{"formula": "BaAgSb(101̄0) [P6₃/mmc] deposited on Ca₂Si(100) [Pnma]", "xc": "r2SCAN+rVV10", "ideal work of separation [J/m2]": 1.15, "shortest film–substrate distance [Å]": 2.50, "interface dipole [eV]": 0.750}